Computed values

r2SCAN gives Nb₄GaC₂ (space group #194) a B_0 of 209 GPa.
r2SCAN gives Sc₄Se₃S (space group #164) a B_0 of 94 GPa.
LDA predicts that Hf₂Si (space group #140) has a B_0 of 156 GPa.
r2SCAN+rVV10 gives YMnIr (space group #74) a B_0 of 131 GPa.
r2SCAN predicts that TiMnFe₄ (space group #164) has a B_0 of 122 GPa.
r2SCAN predicts that V₅Ge₃B (space group #193) has a B_0 of 137 GPa.
r2SCAN predicts that Lu₂Ni₃Si (space group #194) has a B_0 of 142 GPa.
r2SCAN predicts that ErUN₂ (space group #123) has a B_0 of 177 GPa.
r2SCAN+rVV10 predicts that BeIn₂GeN₄ (space group #31) has a B_0 of 166 GPa.
r2SCAN+rVV10 predicts that beta-GaS (space group P63/mmc) has a B_0 of 36 GPa. As measured, it has a bulk modulus of 37 GPa.
r2SCAN gives Li₃Cu₈ (space group #2) a B_0 of 96 GPa.
r2SCAN gives Sr2Mg12Pt7 (space group P-6) a B_0 of 75 GPa.
r2SCAN predicts that Ba2NbO(PO4)2F (space group P21) has a B_0 of 47 GPa.
r2SCAN+D4 predicts that Ga₂Se₅ (space group #12) has a B_0 of 22 GPa.
r2SCAN+rVV10 gives ZnAl₂Se₄ (space group #82) a B_0 of 48 GPa. In the lab, it shows a bulk modulus of 43.7 GPa (defect chalcopyrite, second-order Birch-Murnaghan fit, high-pressure X-ray diffraction).
r2SCAN gives Ti₃Ta₂C₄ (space group #12) a B_0 of 235 GPa.